First-principles data

otherwise H-covered Si(001)-2×1, reaction GeH3CH3(g) → GeH2CH3* + H* (dissociative adsorption) at the two atoms of one dimer (bare Si and bare Si), 2.36 nm² cell by r2SCAN+rVV10 → d(Ge–Si) at the TS (bond formed) 3.01 Å, d(H–Si) at the TS (bond formed) 1.59 Å, TS bond length of the Ge–H bond that is cleaved 1.83 Å, lower bound on the imaginary mode frequency at the first-order saddle point 158 cm-1